DFT results

formula	space group	method	net magnetic moment μ [μB per atom]	expt.
Ti3MnO8	R-3m	DFT-HSE06	0.25	-
Fe5Si	P-62m	DFT-r2SCAN	1.95	-
Cr2AlN	P63/mmc	DFT-PBEsol	0.15	-
gamma′-trinickel aluminide	-	DFT-r2SCAN	0.22	saturation moment per atom = 0.0575 μB (L12)